fluorite-type LuH2 [Fm-3m] | DFT (r2SCAN) | σ_abs/V for a small spherical nanoparticle in water at λ = 400–700 nm: 6.3 μm²/μm³ | σ_abs/V for a small spherical nanoparticle in water at λ = 700–1350 nm: 34 μm²/μm³
BaPdRuO6 [#149] | DFT (r2SCAN) | lightness (L*): 58 | a*: 4 | CIELAB b*: 1 | C*: 5
ordered RbIn0.5Ga0.5F3 [#148] | DFT (r2SCAN) | number of 4p electrons per rubidium atom in filled states: 6.0 | Rb 4p-band center vs. VBM (occupied states): -9.88 eV | number of 5s electrons per indium atom in filled states: 1.8 | In 5s-band center vs. VBM (occupied states): -1.30 eV | number of 5p electrons per indium atom in filled states: 0.5 | In 5p-band center vs. VBM (occupied states): -4.89 eV
Pd3Cu2Au4 [#12] | DFT (r2SCAN) | EFG tensor eigenvalue V_zz for Cu: -0.59 ×10²¹ V/m² | asymmetry parameter η of the Cu EFG tensor: 0.98 | magnitude of C_Q(Cu): 3.12 MHz | highest-frequency Cu NQR line: 1.80 MHz
TaNb6Mo [#65] | DFT (r2SCAN) | single-crystal elastic constant C11: 273 GPa | single-crystal elastic constant C12: 142 GPa | single-crystal elastic constant C13: 146 GPa | single-crystal elastic constant C22: 228 GPa | single-crystal elastic constant C23: 195 GPa | single-crystal elastic constant C33: 231 GPa
Rb2Mg3Cl8 [#12] | r²SCAN+rVV10 | electron DOS mass m_de: 0.45 m0 | conduction band effective density of states N_c at 300 K: 7.6e+18 cm^-3 | splitting between the lowest and second-lowest conduction bands: 1.77 eV | m_h: 5.3 m0 | density of states effective mass of holes: 8.8 m0 | effective DOS N_v (T = 300 K): 6.5e+20 cm^-3
K6MoBr12 [#148] | r²SCAN+rVV10 | number of 3p electrons per potassium atom in filled states: 6.0 | K 3p-band center vs. VBM (occupied states): -11.65 eV | number of 4d electrons per molybdenum atom in filled states: 4.7 | number of 4p electrons per bromine atom in filled states: 5.5 | Br 4p-band center vs. VBM (occupied states): -1.08 eV
SrHfGeO5 [#15] | r²SCAN shifted to the HSE06 gap | absorption threshold for vertical transitions at α = 1 μm⁻¹: 5.81 eV | calculated absorption onset energy minus bandgap: 0.34 eV | absorption threshold for vertical transitions at α = 10 μm⁻¹: 6.77 eV | direct contribution to the absorption coefficient at 589 nm: 0.00 per μm | ideal solar cell efficiency for a 0.5 μm thick absorber with direct absorption only: 0.0 %
NiPdAuIn [#47] | DFT (r2SCAN) | bulk modulus B_0: 159 GPa
Ga3Ge [#139] | DFT (r2SCAN) | number of 4s electrons per gallium atom in filled states: 1.3 | occupied Ga 4s band centre relative to E_F: -5.27 eV | number of 4p electrons per gallium atom in filled states: 1.8 | occupied Ga 4p band centre relative to E_F: -4.57 eV | number of 4s electrons per germanium atom in filled states: 1.5 | occupied Ge 4s band centre relative to E_F: -7.56 eV
Ag6SeF5 [#12] | DFT (r2SCAN) | plasma energy ħω_p: 1.83 eV | √⟨v_F²⟩: 1.90 ×10⁵ m/s | ρ_0λ product: 29.9 ×10⁻¹⁶ Ω m² | plasma frequency along the direction where it is lowest: 0.82 eV | ħω_p (max): 2.39 eV | resistivity × MFP along the best axis: 18.9 ×10⁻¹⁶ Ω m²
Na2CdMoF8 [#12] | r²SCAN+U | E above hull: 55 meV per atom | volumetric mass density: 3.88 g/cc
Pd3Au12Zn [P4/mmm] | DFT (r2SCAN) | lightness (L*): 80 | a*: 4 | CIELAB b*: 3 | C*: 5
YAu4GaAl2 [#166] | DFT (r2SCAN) | 450 nm reflectance: 63 % | 550 nm reflectance: 63 % | 633 nm reflectance: 62 % | 650 nm reflectance: 63 %
KNa2TlI4 [#10] | r²SCAN+rVV10 | conduction-band effective mass at 6° from [101]: 0.31 m0 | electron m* (∥ b): 1.0 m0 | conduction-band effective mass at 8° from [10−1]: 1.1 m0
ZnAlAsS [#160] | DFT (r2SCAN) | As 4p-band center vs. VBM (occupied states): -2.26 eV | number of 3p electrons per sulfur atom in filled states: 5.1 | S 3p-band center vs. VBM (occupied states): -3.54 eV